DFT results

α-gallium nitride, In-Mn pair (In_Ga–Mn_Ga), charge +2, spin 1, about C1 symmetry, nucleus: Ga with 4 N at 1.92 to 2.05 Å, 3.19 Å from the atom with the most spin
functional: hybrid DFT (HSE06)
remark: the isotropic part lacks core polarization
isotropic ⁶⁹Ga hyperfine coupling a: 25.9 MHz
axial ⁶⁹Ga hyperfine coupling b (A∥ = a + 2b): 1.93 MHz